{"compound": "interstitial H near the interface of amorphous HfO2 on amorphous Al2O3", "system": "2.7 Å into the amorphous HfO2 from interface 1, bonded to 1 O at charge +1, bonded to 2 Hf at charge -1", "method": "HISS", "remark": "one site in one model; shallow levels aren't counted; includes a wider rearrangement of the stack; its depth differs with its charge", "equilibrium trap charge state with E_F at E_v of a-HfO2 [e]": 1, "q(E_F = E_CBM), a-HfO2 [e]": -1}
{"compound": "single oxygen vacancy with an added NH unit near the amorphous HfO2/amorphous SiO2 heterointerface", "system": "5.5 Å into the amorphous SiO2 from interface 1", "method": "HISS", "remark": "one site in one model; shallow levels aren't counted", "equilibrium trap charge state with E_F at E_v of a-HfO2 [e]": 2, "q(E_F = E_CBM), a-HfO2 [e]": 0.00}